trigonal Cs2LiVI6 (space group P-3m1, trigonal) by WC -> total magnetic moment per atom 0.20 μB per atom
MnRu2Ga (space group R-3m), +1.5% biaxial strain in the (10-10) plane, other dimensions held by r2SCAN meta-GGA -> total magnetic moment per atom 0.00 μB per atom
rhombohedral TaNb2Co8Al (space group R3m, rhombohedral) by DFT (PBEsol) -> total magnetic moment per atom 0.00 μB per atom
EuHg (space group Pm-3m), started as CsCl type by HSE06 hybrid DFT -> total magnetic moment per atom 3.59 μB per atom
rhombohedral MnCr2GeS6 (space group R3, rhombohedral), R3 ordering, 75% unlike pairs by r2SCAN meta-GGA -> total magnetic moment per atom 1.05 μB per atom
monoclinic Ge2MnSe4 (space group C2/m, monoclinic), moments aligned in the same direction by optB86b-vdW -> total magnetic moment per atom 0.38 μB per atom
tetragonal Ba7FeBi2O2 (space group I4/mmm, tetragonal) by r2SCAN meta-GGA (remark: doubtful) -> total magnetic moment per atom 0.39 μB per atom
rhombohedral Zr4Ir2Co (space group R-3m, rhombohedral), pressure: 16 GPa by DFT (PBEsol) -> total magnetic moment per atom 0.09 μB per atom
tetragonal MoMn2Al5 (space group I4/mmm, tetragonal), -1.5% uniaxial deformation along [100] by r2SCAN meta-GGA -> total magnetic moment per atom 0.63 μB per atom
cubic Cr4AgZnTe8 (space group F-43m, cubic) by r2SCAN meta-GGA -> total magnetic moment per atom 0.82 μB per atom
tetragonal PuB6 (space group P4/mmm, tetragonal) by HISS -> total magnetic moment per atom 0.00 μB per atom
tetragonal CrPt4CoP (space group P4/mmm, tetragonal), fixed CrPt4PdP cell by DFT (PBEsol) -> total magnetic moment per atom 0.58 μB per atom
orthorhombic U2TlSe6 (space group Immm, orthorhombic), (001) in-plane biaxial strain of +3.6%, no out-of-plane cell relaxation by r2SCAN meta-GGA (remark: doubtful: this method may have relaxed the cell to another structure than the given one) -> total magnetic moment per atom 0.55 μB per atom
orthorhombic MnCu2 (space group Cmcm, orthorhombic) by DFT (PBEsol) -> total magnetic moment per atom 1.23 μB per atom
tetragonal LaMn2GeSi (space group I4mm, tetragonal), +0.5% (001) biaxial strain by MS-PBEl -> total magnetic moment per atom 0.86 μB per atom
Ni2Cu4Al (space group R3m), -1.6% biaxial strain in the (0001) plane by HSE03 -> total magnetic moment per atom 0.17 μB per atom
monoclinic BaMnSb2O8 (space group C2/m, monoclinic), fixed BaMnAs2O8 cell by DFT (PBEsol) -> total magnetic moment per atom 0.25 μB per atom
tetragonal Re4Fe2PtCo3 (space group P4mm, tetragonal) by DFT (PBEsol) (remark: doubtful) -> total magnetic moment per atom 0.20 μB per atom
Pt4Ni3 (space group R3), spins ferromagnetic by BLYP -> total magnetic moment per atom 0.49 μB per atom
rhombohedral CuSbF6 (space group R-3, rhombohedral) by vdW-DF-cx -> total magnetic moment per atom 0.00 μB per atom
trigonal Ti3VS3Se5 (space group P3m1, trigonal) by GAM -> total magnetic moment per atom 0.09 μB per atom
orthorhombic BaEuAg2Cu2Ge4 (space group C222, orthorhombic), uniaxially strained by +2% along [001], zero transverse strain by HSE06 hybrid DFT -> total magnetic moment per atom 0.70 μB per atom
Cs2MoI3Br3 (space group P-3m1), +2% biaxial strain in the (0001) plane by rMGGAC (remark: doubtful) -> total magnetic moment per atom 0.00 μB per atom
monoclinic Fe2Ir4Cu3 (space group C2/m, monoclinic) by DFT (PBEsol) -> total magnetic moment per atom 0.57 μB per atom